Computed values

amorphous In-Ga-Zn oxide (In:Ga:Zn = 2:1:1), O atom (bonded to 1 In, 1 Ga and 1 Zn; 3.03 Å from the defect) at an O vacancy (charge +2; the missing O was bonded to 2 In and 1 Ga; nearest metals In at 2.2 Å, Ga at 2.9 Å, Zn at 3.2 Å, In at 3.4 Å and Ga at 3.8 Å) by r²SCAN (remark: not checked against measurements; a learned potential made the glass; without the cell's charged background, about 0.2 eV higher per unit of positive charge; with the core hole its sign may differ) → initial-state O 1s binding-energy shift (relative to its element's mean in the defect-free film) -0.36 eV, initial-state O 1s binding-energy shift (relative to the same atom without the defect) -0.26 eV
B27-TiB, relaxed using the r2SCAN functional, b the shortest axis and a the longest by LAK + Boltzmann transport with a constant mean free path (remark: not checked against measurements) → transverse orbital magnetoresistance Δρ/ρ (averaged over three axes, with field times mean free path at 100 T nm) 0.34 %, transverse orbital magnetoresistance Δρ/ρ (averaged over three axes, with field times mean free path at 1000 T nm) 18 %, longitudinal orbital magnetoresistance Δρ/ρ (averaged over three axes, with field times mean free path at 100 T nm) 0.12 %, longitudinal orbital magnetoresistance Δρ/ρ (averaged over three axes, with field times mean free path at 1000 T nm) 5.8 %
the gas-phase dissociative ionization e⁻ + i-C3F7OCH3 → CH3OCFCF3 + CF3⁺ + 2 e⁻, parent molecule: heptafluoroisopropyl methyl ether by ωB97M-V//ωB97X-D3(BJ) → thermochemical threshold energy at 0 K 12.74 eV
bare copper(111), reaction Hf(OtBu)4 → C16H35HfO4* + H* (by C-H scission; Hf(OtBu)4 = tetrakis(tert-butoxo)hafnium) at a full inhibitor layer of acetylacetone (enol) (bound by Hacac → C5H7O2* + ½ H2; 2.7 per nm²), less one molecule per cell,, lateral cell area 1.48 nm², under 10 Pa of gas by transition-state theory on rev-vdW-DF2//r²SCAN+rVV10 (remark: not checked against measurements; assumes that the H is carried off; the inhibitors move aside, over an unknown barrier; with estimated vibrations) → log10 of the net rate per site in s⁻¹, ignoring competing reactions (150 °C) -12.1, log10 of the net rate per site in s⁻¹, ignoring competing reactions (250 °C) -10.9, log10 of the net rate per site in s⁻¹, ignoring competing reactions (350 °C) -10.0